3C-SiC (F-43m), C on Si's site next to N on C's site, 3C polytype, charge 0, spin 1/2, about C3v symmetry, nucleus: Si with 4 C at 1.87 to 1.91 Å, 2.66 Å from the atom with the most spin, mean of 3 alike by PBEsol on HSE06 geometries (remark: the isotropic part lacks core polarization) → isotropic ²⁹Si hyperfine parameter A_iso -23.6 MHz, anisotropic ²⁹Si hyperfine constant b (A∥ = a + 2b) -1.77 MHz